1. In₂BP₃ (I4̄m2, no. 119): SOGGA formation energy 0.09 eV per atom
2. D022 titanium trialuminide: DFT (LDA) density of states within about 0.4 eV of the Fermi level 0.451 states/eV per atom
3. Ta₂O₅ (tantalum pentoxide) (Pmmn, no. 59), uniaxial strain ε = +3% along [010]: DFT-r2SCAN energy relative to the unstrained cell 9.316 meV/atom, uniaxial stress, positive in tension 7.145 GPa
4. Sn₂SiC (P3m1, no. 156), uniaxial strain ε = -1% along [0001]: rSCAN density of states within about 0.2 eV of the Fermi level 0.116 states/eV per atom